MnAl6 (Cmcm), Mn-site Mo (MoMn), on 1 of 4 sublattice sites | DFT-PBEsol | energy of substitution: 0.52 eV
Cu2In2Sb (C2/m), Li substituting for Cu, 1 in 12 | hybrid DFT (HSE06) (remark: doubtful) | energy of substitution: -0.79 eV